Simulation summary

compound, symmetry, system, method, remark, result
AlB2-type zirconium diboride, -, -, MACE-MPA-0 (machine-learned potential), -, minimum optical phonon frequency ω_min at the Γ point (imaginary modes negative) 405.9 cm⁻¹
monoclinic Sn2Si3, "C2/m, monoclinic", -, DFT (PBEsol), -, heat of formation 0.10 eV atom⁻¹
InAl4P4As, R3m, +2% uniaxial strain along [1-100], DFT (r2SCAN), -, calculated smallest direct gap 2.301 eV
tetragonal Ba2Ca2P2O, "I4/mmm, tetragonal", -, WC, -, heat of formation -1.87 eV atom⁻¹
rhombohedral NaYSeTe, "R3m, rhombohedral", in the NaBiSeTe lattice, hybrid DFT (HSE06), -, calculated smallest direct gap 3.179 eV
monoclinic Ba2Ga4SeS3Te4, "Pm, monoclinic", -, DFT (r2SCAN), doubtful, directionally averaged hole effective mass (harmonic mean) 0.650 mₑ
monoclinic SnSi6C, "Pm, monoclinic", biaxially strained by -0.75% in the (100) plane, SOGGA, -, strain energy per atom 1.515 meV/atom; average in-plane stress (tensile positive) -1.766 GPa
hexagonal Mg5HgO6, "P-6m2, hexagonal", -, DFT (PBEsol), -, imaginary part of the refractive index at 193 nm 0.600